DFT results

ordered InSe$_{0.5}$S$_{0.5}$ [P3m1], P3m1 ordered phase, 17% dissimilar pairs
functional: PET-OMat-S+D3(BJ) (machine-learned potential)
configurational energy relative to the ordered P$\bar{6}$m2 structure containing 33% unlike pairs: -0.142 meV atom⁻¹

Ga2SeS [P3m1], P3m1 order with 17% unlike pairs
functional: PBE+D3
remark: doubtful: it includes the strain energy of another functional's geometry
configurational energy relative to the ordered P$\bar{6}$m2 structure containing 33% unlike pairs: 0.004 meV atom⁻¹